Substitutional Pb on the Ga site (Pb(Ga)) (site 3 of 4) in monoclinic Ga₄B₃As₇ (Cm) (1 in every 12 substituted) was studied in rVV10, where its calculated E_LUMO − E_HOMO equals 0.000 eV.
Within HSE06, S substituting for P (next to 1 Ga and 3 In) in In5Ga2P2As5 (Cm) (1 in 6) is found to have a calculated E_LUMO − E_HOMO of 0.000 eV.
Within LDA, substitutional Zn on the Li site (Zn(Li)) (site 2 of 2) in wurtz-kesterite SnCoLi₂S₄ (1 in every 8 substituted) is found to have a calculated E_LUMO − E_HOMO of 0.000 eV.
Within rVV10, substitutional Zn on the In site (Zn(In)) (site 2 of 3) in rhombohedral GaIn₃Se₄ (R3m) (1 in every 12 substituted) is found to have a calculated E_LUMO − E_HOMO of 0.000 eV.
Within HSE06, substitutional Cl on the F site (Cl(F)) (site 1 of 5) in monoclinic VHf₂NaF₁₁ (C2/m) (1 in every 22 substituted) is found to have a calculated E_LUMO − E_HOMO of 3.721 eV, a net μ_spin per cell of 6 μ_B and a maximum local spin moment of 2.456 μ_B.
Within HISS, neutral O at an interstitial site (Oᵢ) in trigonal In₆NP₅ (P3m1) (supercell of 36 atoms) is found to have a calculated E_LUMO − E_HOMO of 0.160 eV.
Substitutional Ru on the Bi site (Ru(Bi)) in eulytine-type Bi₄Ge₃O₁₂ (1 in every 8 substituted) was studied in rev-vdW-DF2, where its calculated E_LUMO − E_HOMO equals 0.205 eV.
Within r2SCAN, monoclinic Sn₄GeS₄Se (Cm) (remark: doubtful: the k-points may have missed a band edge, or a crossing of bands) is found to have a calculated E_LUMO − E_HOMO of 0.166 eV.
laitakarite (Bi₄Se₃) (R3̄m) was studied in r2SCAN+D4, where its calculated E_LUMO − E_HOMO equals 0.000 eV.
Substitutional Bi on the Se site (Bi(Se)) in triclinic CdAgKSe₂ (P1̄) (1 in every 12 substituted) was studied in ωB97X, where its calculated E_LUMO − E_HOMO equals 4.988 eV, its net μ_spin per cell equals 1 μ_B and its maximum local spin moment equals 0.340 μ_B.
A neutral Sr-on-Ba antisite in BaSrSi (Pnma) (24-atom cell) was studied in rev-vdW-DF2, where its calculated E_LUMO − E_HOMO equals 0.071 eV.
Within BEEF-vdW, substitutional As on the Se site (As(Se)) in trigonal Ga₃InTe₃Se (P3m1) (1 in every 4 substituted) (remark: doubtful: the moment doesn't fit the electron count, so bands are partly filled on this k-mesh) is found to have a calculated E_LUMO − E_HOMO of 0.000 eV.